Task: estimate the LDA result for V_Se× (next to 1 Al and 2 In) in AgIn₄AlSe₈ (space group #111) (28-atom cell).
Answer: computed maximum gap around the Fermi energy 0.398 eV and computed energy gap between occupied and unoccupied states 0.398 eV